Simulation summary

PBEsol gives the band of the bend of OH bonded to Si (the lower in wavenumber of 2 such; one mode per cell) at the reacting site before the step O-Hf(C5H5)(NMe2)2* → O-HfH(C5H5)(NMe2)* + MeN=CH2 (earlier: HfCp(NMe2)3 binds at O-H and loses NMe2 as HNMe2) on α-cristobalite SiO₂(101) with a single-silanol density of 4.9 nm⁻² (1.6 nm² cell) (remark: not checked against measurements) a surface-normal component of the infrared intensity per cell of 44 km/mol. harmonic transition-state theory on r2SCAN+rVV10//rev-vdW-DF2 gives the reaction CH3CHCH3* → CH3CCH3* + H* on Ni/Si-terminated NiSi(111) (remark: the same calculation in rev-vdW-DF2 missed its lab check on barriers; the barrier may be too low, as DFT didn't follow the whole path) a decadic logarithm of the forward rate coefficient in s⁻¹ at 200 °C of -1.4, a decadic logarithm of the forward rate coefficient in s⁻¹ at 300 °C of 1.1, a decadic logarithm of the forward rate coefficient in s⁻¹ at 400 °C of 2.9 and a log10 of the reverse rate constant in s⁻¹ at 300 °C, per site at unit coverages of 3.3. r2SCAN predicts that the Σ89 (994)[1-10] symmetric tilt grain boundary in bcc W has a distance from the center of the largest interstitial hole to the nearest nucleus of 2.17 angstrom. HISS predicts that O_i in amorphous Ga₂O₃ (at a site where it rests at charge 0 as a peroxide ion, with O bonded to Ga at 1.95 Å, Ga at 1.97 Å, and O bonded to Ga at 1.91 Å, Ga at 2.03 Å) (remark: a learned potential made the glass; not checked against measurements, and a related check on crystals missed; a single hole may be bound too weakly; one site in one model) has a charge-state transition level (0/1-) under the CBM of 1.59 eV, a charge-state transition level (1-/2-) under the CBM of 2.29 eV, an acceptor ionization energy (0/1-) of 3.06 eV and a charge-state transition level (1-/2-) referenced to the VBM of 2.36 eV. LC-ωPBE-D3(BJ)/SMD//B3LYP-D4 with no outer waters gives [FeCl₂(H₂O)₄]⁺(aq) + Cl⁻(aq) ⇌ [FeCl₃(H₂O)₃](aq) + H₂O (remark: the same calculation in ωB97M-V/SMD missed its lab check; the method's mean absolute error on like measurements is 8.8 log units) a log K for binding at 25 °C of 10.6. PBE0-D3(BJ)//ωB97X-D3(BJ) gives the gas-phase dissociative ionization e⁻ + GaF3(NHMe2) → GaF3 + HNMe2⁺ + 2 e⁻ (remark: not checked against measurements) a 0 K thermochemical threshold energy of 9.84 eV. PBEsol + non-self-consistent spin-orbit coupling on rescaled r2SCAN geometries predicts that an unsupported Ø 0.96 nm nanowire with [21̄1̄0] axial orientation, made of Os (P6₃/mmc) (14 atoms per repeat, 300 K, current along the wire) (remark: not checked against measurements; functionals differ widely on its moments) has a ballistic-limit conductance (chemical potential shift Δμ = -0.2 eV) of 12.1 G₀, a ballistic-limit conductance (chemical potential shift Δμ = -0.1 eV) of 13.2 G₀, a ballistic-limit conductance (chemical potential shift Δμ = +0.1 eV) of 13.2 G₀ and a ballistic-limit conductance (chemical potential shift Δμ = +0.2 eV) of 13.3 G₀. rev-vdW-DF2 predicts that an ordered monolayer of the amine C8H19N (R-NH2 → RNH2*, R = octyl) on bare Cu(111) (remark: not checked against measurements; a small difference, which magnifies errors) has a ΔE_rxn per additional molecule for a coverage change from 3.64 to 4.55 nm⁻² (exothermic if negative) of -1.0 eV. r2SCAN molecular dynamics predicts that a primary knock-on oxygen atom in MgO (Fm3̄m) (bonded to 6 Mg, 184-atom cell at 0 K, kicked about 3° off [111], 53° from pointing at a bonded neighbour, on a line that passes 0.2 Å from the Mg atom 3.6 Å ahead) (remark: this method missed its lab check in oxides) has a displacement threshold Td for residual damage of any type of 64.5 eV and a threshold displacement energy for Frenkel pair formation (not necessarily involving the struck atom) of 64.5 eV. LDA gives tetragonal P42/nmc HfO₂ with Al substituting 6.25% of the cation sites and charge-compensating vacancies on 1.56% of the O sites (clamped to the polar phase's (001) plane at -3% biaxial strain, in its own lowest orientation, one quasi-random Hf30Al2O63 cell) (remark: not checked against measurements; the tetragonal cell is distorted, and is tetragonal only on average) a pseudocubic short-axis length of 4.810 angstrom, a middle pseudocubic lattice parameter of 5.012 angstrom and a longest pseudocubic lattice parameter of 5.178 angstrom. r2SCAN predicts that Ti at the Rh(111)/α-Al₂O₃(0001) coincidence interface with Al-terminated α-Al₂O₃ (most stable site, one solute atom per 0.75 nm², matched at 3:1 surface cells, rotated by 30°, Al2O3 strained by -2.2% and -2.2%) (remark: an idealized interface, with no sites tried inside the Al2O3; the host has moments that may be an artifact) has a distance between the titanium solute and its closest rhodium neighbor of 2.60 angstrom and an atomic volume of the Ti solute (Voronoi) of 13.3 Å^3. RPBE//rev-vdW-DF2 gives the CH₃CHCO* + O* → CH₂CHCO* + OH* step on the (0001) surface of Co (remark: not checked against measurements) an energy of reaction with all species adsorbed separately of 0.24 eV. ωB97M-V//ωB97X-D3(BJ) gives the polar dissociation of an isolated CF₃CO molecule by electron impact to isomerized CF₃C⁺ and O⁻ (parent molecule: trifluoroacetyl radical) (remark: not checked against measurements) a 0 K thermochemical threshold energy of 14.95 eV. r2SCAN on r2SCAN+rVV10 geometries predicts that one N2 molecule in non-crystalline SiBCN with 8 atom % H (represented by Si₂₈B₂₄N₅₄C₈H₁₀) (at one cell's bottleneck, in a ring of 8 Si, 3 B and 11 N atoms, centred 1.91 Å from the nearest atom of the undisturbed glass, closest contact N to H 2.21 Å) (remark: not checked against measurements; the glass is a bond-switching model; for the intact gas, which may also react with the glass; counted from a lower form of the glass) has an energy barrier for diffusion along the easiest path through the glass (highest point minus lowest-energy site) of 1.49 eV. optB88-vdW//rev-vdW-DF2 gives the reaction C2H2* → 2 CH* on Si-terminated hexagonal MoSi2(10-11) (remark: not checked against measurements) an energy of reaction with all species adsorbed separately of 0.26 eV. r2SCAN predicts that antipolar orthorhombic (Pbca) ZrO2 with Gd on 6.25% of the cation sites and compensating vacancies on 1.56% of the O sites (clamped to the polar phase's (111) plane at -2% biaxial strain, in its own lowest orientation, one quasi-random Zr30Gd2O63 cell) (remark: not checked against measurements) has a pseudocubic short-axis length of 5.034 angstrom, a middle pseudocubic lattice parameter of 5.097 angstrom and a longest pseudocubic lattice parameter of 5.247 angstrom.